Simulation summary

EtOH adsorbed on hydroxylated bixbyite Y2O3(111), with 3.1 bridging OH per nm², molecularly adsorbed at 0.52 per nm² | r2SCAN+rVV10 (remark: at best metastable, as a reacted form is lower in r2SCAN+rVV10; a bond of the surface opens) | shortest bond from adsorbate O to surface Y: 2.40 Å | shortest hydrogen bond (O-H···O), adsorbate H to acceptor: 1.53 Å | largest O-H bond length change upon adsorption: 0.064 Å